Simulation summary

formula	space group	system	theory	result
CaYO2(O2)	Cm, monoclinic	-	HSE06, on the structure from r2SCAN, of the electrons alone, at long wavelengths	n_max − n_min 0.179; index of refraction (n) 1.790
ditungsten boride	I4/mcm, tetragonal	(001) surface	r²SCAN	workfunction 5.02 eV